TaN (P-6m2), WC-type structure, in shear on (10-10) along [0001], other stresses relaxed by r²SCAN -> distance between the Ta-N neighbours that the load stretches most (at 0% shear strain) 2.226 Å, distance between the Ta-N neighbours that the load stretches most (at 1.4% shear strain) 2.241 Å, distance between the Ta-N neighbours that the load stretches most (at 3.5% shear strain) 2.268 Å, distance between the Ta-N neighbours that the load stretches most (at 7% shear strain) 2.321 Å, distance between the Ta-N neighbours that the load stretches most (at 10.5% shear strain) 2.390 Å, distance between the Ta-N neighbours that the load stretches most (at 12.2% shear strain) 2.434 Å